DFT results

crystal; space group; functional; E_form [eV atom⁻¹]
Ti3MoSe8; P-6m2, no. 187; rVV10; -0.85
Ga7AlAs8; Pm, no. 6; r²SCAN; -0.47